Simulation summary

[rev-vdW-DF2] bare Rh(111), band of the C-H stretch of CH bonded to two C and Rh (the lower in wavenumber of 2 such; one mode per cell) at the reacting site before the step C5H5* + H* → CpH (earlier: CpH dissociates at a bond to H), 1.0 nm² cell: mean length of the stretching bonds = 1.097 Å
[PBEsol] Co substituting for Ni at the Σ9 (221)[1-10] symmetric tilt grain boundary in CsCl-type NiAl, one solute atom per 0.74 nm² (remark: not checked against measurements; the cut leaves faces that lie above the crystal's plain ones): Rice-Wang change in the work of separation per solute atom (negative if embrittling) (solute at its most stable site on either fracture surface) = -0.08 eV
[collision-limit rate theory on r2SCAN-D4//ωB97X-D3(BJ)] gas-phase conversion of ScBr₃ to Sc(OOH)Br₂ via protonolysis by H₂O₂ with release of HBr (remark: the same calculation in ωB97M-V missed its lab check on rates; no saddle was found, and the real rate may be far lower): log10 of an upper bound on the rate constant in cm³ molecule⁻¹ s⁻¹ (100 °C, high-pressure limit) = -9.4, log10 of an upper bound on the rate constant in cm³ molecule⁻¹ s⁻¹ (200 °C, high-pressure limit) = -9.3, log10 of an upper bound on the rate constant in cm³ molecule⁻¹ s⁻¹ (300 °C, high-pressure limit) = -9.3, log10 of an upper bound on the rate constant in cm³ molecule⁻¹ s⁻¹ (400 °C, high-pressure limit) = -9.3
[r2SCAN+rVV10] hydroxylated α-cristobalite SiO₂(101) (single silanols, 4.9 OH/nm²), band of the O-H stretch of weakly hydrogen-bonded OH bonded to Si (one mode per cell) at the reacting site before the step O-HfCl3* + H2 → O-HfHCl2* + HCl (earlier: HfCl4 binds at O-H and loses Cl as HCl), lateral cell size 1.6 nm² (remark: not checked against measurements): infrared intensity (per cell, field normal to the surface) = 77 km/mol
[LDA] zinc blende GaN with Mg on 6.25% of the cation sites and W on 2.08% of the cation sites, stress-free, one quasi-random Ga44Mg3WN48 cell (remark: not checked against measurements): lattice constant a = 4.476 Å
[rev-vdW-DF2] AlH2(Me-amd) adsorbed on Al/Cu-terminated η2-CuAl(001) (axes b < c < a), Me-amd: N,N'-dimethylacetamidinate (remark: this method missed its lab check on binding energies): harmonic free energy of adsorption at 10 Pa (200 °C) = -0.70 eV, harmonic free energy of adsorption at 10 Pa (300 °C) = -0.36 eV, harmonic free energy of adsorption at 10 Pa (400 °C) = -0.01 eV
[HSE06 ΔSCF] amorphous HfO₂ with an amorphous La₂O₃ overlayer, O atom (bonded to 4 La at 2.25 to 3.14 Å; 6.3 Å from the defect's centre; 4.9 Å into the amorphous La2O3 from the other interface) at an O vacancy (charge +1; spin moment 1 μB; 3.5 Å into the amorphous La2O3 from the interface) in a stack (remark: atoms' shifts narrowly missed their lab check; one small model of the interface; the mean of any spin-split line): core-level O 1s binding-energy shift (relative to the same atom without the defect) = 0.09 eV
[PBEsol on r2SCAN geometries] La_i in amorphous GeO₂, charge state +1, EF at midgap, averaged over the lowest-energy site of each cell (remark: not checked against measurements; a learned potential made the glass): solution energy (against bulk La) = -6.25 eV, solution energy (against a free La atom) = -11.00 eV
[HSE06 on r2SCAN+rVV10 geometries] bilayer of GaSe-type GaInS2 (S-Ga-In-S from the bottom) on ZrS2 in AbC AccA stacking, registry given bottom first, anions in caps, strained to a shared lattice constant a (remark: not checked against measurements): calculated band gap = 1.55 eV
[HSE06] ordered Hf₀.₅Zr₀.₅O₂ (Pc, no. 7), W on the Hf site complexed with F on the O site, polar orthorhombic phase, Hf and Zr in alternate (001) planes, charge +1, spin 1, on the O site with 2 Hf and 1 Zr at a mean 2.11 Å, about C1 symmetry: net spin on all the F atoms = 0.06 electrons, net spin on all the Hf atoms = 0.02 electrons, net spin on all the O atoms = 0.36 electrons, net spin on all the W atoms = 1.53 electrons, net spin on all the Zr atoms = 0.04 electrons
[RPBE on rescaled r2SCAN geometries] NbP (I4₁md, no. 109), unsupported (100) film with a thickness of 0.67 nm, made, slab of 4 atomic layers, ordered N adlayer (2.6 atoms/nm²) on the top surface, 300 K, transport along [001] (remark: not checked against measurements; functionals differ widely on its moments): ballistic conductance per width = 2.29 G₀/nm, ballistic conductance per cross-sectional area = 0.264 ×10¹⁵ S/m², ratio to the bulk's ballistic conductance per area = 10.0, ratio to the bulk's conductivity (at the same constant relaxation time) = 5.97, ratio to the clean film's ballistic conductance (along the same crystal direction) = 0.964
[r2SCAN+rVV10] a shorted capacitor of tetragonal (P4mm) PbTiO3 (001) between Co-ended CoAl(001) electrodes, 16 cation planes thick, ending in TiO2 below and PbO above, CsCl-type CoAl strained to fit the film, abrupt single-domain model, polarized toward the top interface, planes counted from the interface that the polarization points away from (remark: not checked against measurements): density of states at the Fermi level in cation plane 7 = 1e-05 per eV per cation, density of states at the Fermi level in cation plane 8 = 1e-05 per eV per cation, density of states at the Fermi level in cation plane 9 = 2.2e-05 per eV per cation, density of states at the Fermi level in cation plane 10 = 0.00011 per eV per cation, density of states at the Fermi level in cation plane 11 = 0.0011 per eV per cation, density of states at the Fermi level in cation plane 12 = 0.0011 per eV per cation
[r2SCAN+rVV10] a single Ag adatom on bare monoclinic ZrO2(-111): distance to the nearest O atom (at the easiest hop's saddle) = 2.38 Å, height above the clean surface's outermost atom (at the easiest hop's saddle) = 1.73 Å, Bader charge (at the easiest hop's saddle) = 0.01 e, magnitude of its Hirshfeld spin moment (at the easiest hop's saddle) = 0.72 μB
[optB88-vdW//rev-vdW-DF2] the reaction CH3CH2I* → CH3CHI* + H* on Ru(0001) precovered with 1.3 PhEt per nm², 1.59 nm² cell, PhEt: ethylbenzene (remark: not checked against measurements; an adsorbed state may be short-lived): reaction energy (each species adsorbed separately) = 1.43 eV
[r2SCAN on HSE06 geometries] zinc-blende GaAs (F-43m, no. 216), N on the As site complexed with a Ga antisite on the As site, q = +1, S = 1/2, approximately C1 symmetry: net spin on all the As atoms = 0.40 electrons, net spin on all the Ga atoms = 0.59 electrons, net spin on all the N atoms = 0.00 electrons
[LAK on r2SCAN geometries] amorphous In-Ga-Zn oxide (In:Ga:Zn = 1:1:2), Ga atom (bonded to 4 O; 3.82 Å from the defect) at an O vacancy holding one H (charge +1; as H on metal; the missing O was bonded to 1 In, 1 Ga and 2 Zn; nearest metals Ga at 1.8 Å, Zn at 2.2 Å, In at 2.5 Å, Zn at 2.9 Å and Ga at 3.2 Å) (remark: such values missed their lab check; a learned potential made the glass): quadrupole coupling C_Q of ⁷¹Ga = -11.2 MHz
[HSE06 ΔSCF on r2SCAN+rVV10 geometries] clean monoclinic HfO₂(-111) slab, surface Hf atom (bonded to 6 O, and to F of the adsorbate; 1.3 Å below the adsorbate-free surface's top heavy atom) beside reacted SiMe3F (split into C3H9Si (on O) and F (on Hf)), coverage 0.76 × 10¹⁴ cm⁻² (remark: its lab check passed, but had no case like this; its calibration, in a metal, may not carry over; other products may be lower; less sure for a transition metal in a compound): core-level Hf 4f7/2 binding energy (from the vacuum level of the adsorbate-free surface, calibrated to one measured line) = 21.64 eV
[LDA] AbA–BcB stacking of bilayer MoSSe with its S-Mo-Se sheets in S-to-S contact, vertical pressure Pz = 2 GPa, site labels in bottom-up order, uppercase anions (remark: not checked against measurements): valence band maximum relative to the vacuum above = -4.607 eV, conduction band minimum relative to the vacuum above = -4.028 eV
[r2SCAN-D4 on a saddle from the learned potential OrbMol-v2] gas-phase oxidative addition NbHCp2 + H2 → NbH3Cp2 (remark: not checked against measurements; DFT didn't confirm this saddle): transition-state electronic energy relative to the separated reactants (triplet path) = 245.0 kJ/mol
[r2SCAN ΔSCF on r2SCAN+rVV10 geometries] bare (0001) β-Si₃N₄, C atom (in CH3; bonded to 3 H, and to Si of the surface) of reacted Pt(MeCp)Me3 (split into C9H15Pt (on N and Si) and H (on N)), coverage 0.67 × 10¹⁴ cm⁻² (remark: its lab check passed, but had no case like this; the surface is metastable, as it has a lower form; other products may be lower): core-level C 1s binding energy (from the vacuum level of the adsorbate-free surface, calibrated to one measured line) = 289.98 eV
[r2SCAN-D4/SMD//B3LYP-D4] cleavage of the Y–O bond of the yttrium silicate cluster model Y(OH)₂(H₂O)-OSi(OH)₃ by HF₂⁻ in water, with 3 extra explicit water molecules and 1 M etchant, route where the new group first attaches to the metal (remark: this method missed its lab check; the change with temperature is unreliable; the metal has fewer neighbors than in many solids, so may react far more easily than its film; the metal may hold too few waters; ωB97M-V's barriers on metals are below measured ones; forms with a further bridge, which can be much lower, were left out): log10 of the Eyring rate per bond in s⁻¹ (80 °C, 1 mol/L of etchant) = 8.5
[r²SCAN] Zn at the Σ19(331)[1-10] STGB in fcc Cu, Cu substitutional site, 3.3 Å off the boundary plane, 1 solute/1.11 nm² (remark: this method missed its lab check): segregation energy from a substitutional site in bulk Cu (negative if bound) = 0.00 eV
[rev-vdW-DF2] transition state for diffusion of H into the TiN(100) surface, 1.4 hydrogen atoms nm⁻², on the path linking the energetically preferred shallow (≤ 2.15 Å) and deeper (2.15–4.3 Å) subsurface positions: height of H above the clean surface's top atoms = -2.07 Å, distance from H to the nearest N = 1.05 Å, distance from H to the nearest Ti = 1.80 Å, Bader charge of H = 0.22 e
[HSE06] wurtzite GaN (P6₃mc, no. 186), Ga vacancy complexed with Be on the Ga site, charge-state-specific ground-state geometry (remark: the spin is unsure; not checked against measurements): relaxation volume (charge -1, Fermi level at the valence band top) = -3.4 Å³, relaxation volume (charge -1, Fermi level at the conduction band bottom) = -9.5 Å³, slope of the formation energy with tensile biaxial strain in the (001) plane (charge -1, Fermi level at the valence band top) = 76 meV/%, slope of the formation energy with tensile strain under uniaxial stress along [100] (charge -1, Fermi level at the valence band top, minimum over orientations) = 7 meV/%, slope of the formation energy with tensile strain under uniaxial stress along [100] (charge -1, Fermi level at the valence band top, maximum over orientations) = 40 meV/%